Crystal	Space group	Case	Theory	Net magnetic moment [μB/atom]
NiPt	R$\bar{3}$m	(11$\bar{2}$0) slab, 9.4 Å thick layer	PBEsol	0.5